First-principles data

| Formula | Space group | Functional | Result |
|---|---|---|---|
| intermetallic CuAgAu₄ | Cmmm | r2SCAN meta-GGA | density of electronic states at ε_F 0.28 per eV per atom |
| potassium ditungstate | P2₁/c | r2SCAN with spin–orbit coupling | band gap E_g including spin-orbit coupling (r2SCAN) 2.84 eV |